Computed values

GGA-PBEsol predicts that a neutral missing Ni atom (11-fold site) in Ta₂Ni₅ (space group #15) (28 atoms/cell) has a density of states within about 0.4 eV of the Fermi level of 0.859 states/eV per atom.

HSE gives Li on the Ni site in δ-Al₃Ni₂ (1 out of 12) a density of states within about 0.4 eV of the Fermi level of 0.223 states/eV per atom.

rev-vdW-DF2 predicts that Sc₂CoSiGe (space group #12) has a density of states within about 0.4 eV of the Fermi level of 0.665 states/eV per atom.

r²SCAN predicts that Ru on the Ta site (6-fold site) in Ta₄AlC₃ MAX phase (12.5% Ru-doped) has a density of states within about 0.4 eV of the Fermi level of 0.344 states/eV per atom.